DFT results

the gas-phase ion-pair formation e⁻ + GaBr3(NCMe) → GaBr2(NCMe)⁺ + Br⁻ + e⁻ (NCMe: acetonitrile) was studied in ωB97M-V//ωB97X-D3(BJ) (remark: not checked against measurements), where its thermochemical threshold at 0 K equals 6.66 eV.

A niobium dopant on a silicon site in ordered Ge0.25Si0.75 (P-4m2) (an ordered alloy, on the 2g site with 2 Si + 2 Ge neighbours at a mean 2.38 Å) was studied in r2SCAN (remark: may be far off, from a poor partition), where its Bader charge on Nb for defect charge state q = +1 equals 0.96 e, its Bader charge on Nb for defect charge state q = 0 equals 0.92 e and its Bader charge on Nb for defect charge state q = -1 equals 0.89 e.

delafossite CoPdO2 (r2SCAN structure) was studied in LAK + Boltzmann transport with a constant mean free path (remark: not checked against measurements), where its [ρ(B) − ρ(0)]/ρ(0) (orbital, B ⊥ J, mean of three axes, Bλ = 100 T nm) equals 0.15 %, its [ρ(B) − ρ(0)]/ρ(0) (orbital, B ⊥ J, mean of three axes, Bλ = 1000 T nm) equals 12 %, its orbital magnetoresistance with field parallel to current (average of three axes, B times mean free path = 100 T nm) equals 0.003 % and its orbital magnetoresistance with field parallel to current (average of three axes, B times mean free path = 1000 T nm) equals 0.19 %.

The reaction [C2H3O2]* + MoCl5 → Cl* + [C2H3O2]MoCl4* at a full inhibitor layer of acetic acid (bound by AcOH → C2H3O2* + ½ H2; 7.2 per nm²), less one molecule per cell, on bare Pt(111) slab (1.67 nm² cell, gas at 10 Pa) was studied in transition-state theory on rev-vdW-DF2//r2SCAN+rVV10 (remark: not checked against measurements; each molecule is taken to wait as the bound ion; the adsorbed precursor is ionized, so this holds only at about one per cell; with estimated vibrations), where its Arrhenius activation energy referenced to the adsorbed state at 400 °C equals 0.95 eV, its log10 of the first-order rate constant for reaction of the adsorbed species, in s⁻¹, at 400 °C equals 4.8 and its log10 of the site-normalised forward rate (s⁻¹) at 400 °C, reverse step neglected equals 0.4.

neutral aqueous hydrolysis of MoO2(OH)–OMoO2OH (a cluster mimicking MoO3) at the Mo–O bond (3 further explicit waters, in pure water, hydrolysis) was studied in ωB97M-V/SMD//B3LYP-D4 (remark: this method missed its lab check; the change with temperature is unreliable; rough, as its top isn't a saddle; the metal has fewer neighbors than in many solids, so may react far more easily than its film; the metal may hold too few waters; ωB97M-V's barriers on metals are below measured ones; forms with a further bridge, which can be much lower, were left out), where its activation free energy at 80 °C (largest rise from the reactants or any earlier minimum) equals 36.8 kJ/mol, its lg(k/s⁻¹) per bond from Eyring theory in pure H2O at 80 °C equals 7.4, its activation free energy at 160 °C (largest rise from the reactants or any earlier minimum) equals 53.7 kJ/mol and its lg(k/s⁻¹) per bond from Eyring theory in pure H2O at 160 °C equals 6.5.

the dissociation of TeHI⁻ into TeH⁻ and I in the gas phase was studied in ωB97M-V//ωB97X-D3(BJ) (remark: not checked against measurements), where its D(0 K) equals 1.45 eV.

an extra Mg atom in amorphous InGaZnO4 (charge +2, Fermi level at mid-gap, mean over cells' lowest sites) was studied in PBEsol on r2SCAN geometries (remark: not checked against measurements; a learned potential made the glass), where its E_sol (ref. bulk Mg) equals -5.15 eV and its solution energy relative to an isolated Mg atom equals -6.86 eV.

Within r2SCAN, Mg (I4/mmm) (r2SCAN structure) (remark: in the main functional it relaxed into a higher symmetry; the lattice has imaginary phonons at 295 K in one or more functionals) is found to have a (ρ₀λ)_a, constant mean free path of 8.16 ×10⁻¹⁶ Ω m², a resistivity–mean free path product for transport along c, constant-λ approximation of 8.17 ×10⁻¹⁶ Ω m² and a product of bulk resistivity and electron mean free path ρ0λ (constant λ, conductivity averaged over directions) of 8.16 ×10⁻¹⁶ Ω m².